Task: estimate the r²SCAN result for Si substituting for Sc at the Σ11 (113)[1-10] symmetric tilt grain boundary in L12 Al3Sc (segregant areal density 0.9 nm^-2).
Answer: smallest distance between an silicon atom and any aluminum atom 2.47 angstrom, smallest distance between an silicon atom and any scandium atom 2.73 angstrom, Bader partial charge on the Si solute -2.15 e and expansion normal to the boundary relative to the clean boundary -0.06 angstrom